Simulation summary

Ge(100)-(2×1) slab with one H per dimer atom, after 0.8 HCl molecules per nm² are adsorbed, A = 1.28 nm² per surface cell by r²SCAN+rVV10 (remark: a rebuilt layer, which a real surface needn't reach) → number of broken back bonds per cell 1
(10-10) face of β-Si3N4 (4.5 NH2 + 4.5 NH per nm²) after adsorption of 3.0 HCl per nm², A = 1.32 nm² per surface cell by r²SCAN+rVV10 → number of broken back bonds per cell 0
initially bare cubic TaN(100), after replacing 1.3 N per nm² by 2 O each, 0.77 nm² cell by r²SCAN+rVV10 (remark: a rebuilt layer, which a real surface needn't reach; r2SCAN+rVV10's magnetism here may be an artefact; the starting surface has a lower form) → number of broken back bonds per cell 22
H-covered Nb(110) at a coverage of 9.8 H atoms/nm², starting from the clean surface, A = 0.92 nm² per surface cell by r²SCAN+rVV10 → number of broken back bonds per cell 0
initially bare Si0.5Ge0.5(100), with buckled dimers (p(2×2)), after adsorbing 13.1 H per nm², 1.23 nm² cell by r²SCAN+rVV10 (remark: a rebuilt layer, which a real surface needn't reach; one random arrangement of the alloy) → number of broken back bonds per cell 4
initially clean Si(100)-p(2×2) with buckled dimers after adsorption of 6.8 HCl molecules per nm², A = 1.18 nm² per surface cell by r²SCAN+rVV10 (remark: a rebuilt layer, which a real surface needn't reach) → number of broken back bonds per cell 6
clean SrO-terminated tetragonal SrTiO3(001) surface after substitution of 7.4 O nm⁻² by 2 F each, A = 1.21 nm² per surface cell by r²SCAN+rVV10 (remark: a rebuilt layer, which a real surface needn't reach) → number of broken back bonds per cell 17
initially bare a-Al2O3 with 0.9 HBr adsorbed per nm², A = 1.11 nm² per surface cell by r²SCAN+rVV10 (remark: a rebuilt layer, which a real surface needn't reach; one patch of a glass that a learned potential made) → number of broken back bonds per cell 1